Mo(110) bearing 0.9 terrace I per nm², etch step *Mo + *I → MoI(g) (the Mo is an adatom, and takes I from the terrace), periodic surface cell, 1.12 nm² in area by r2SCAN+rVV10 (remark: not checked against measurements; the open-shell product is less sure) -> reaction energy to the separated products 5.93 eV, energy change on desorption of the gaseous product 5.78 eV
the reaction Ru(dmpd)* + O* → Ru(CH3C(CH)CHC(CH2)CH3)* + OH* on Ru(0001), dmpd: 2,4-dimethylpentadienyl by RPBE//rev-vdW-DF2 (remark: this method puts whole depositions too far uphill) -> energy of reaction with all species adsorbed separately 0.48 eV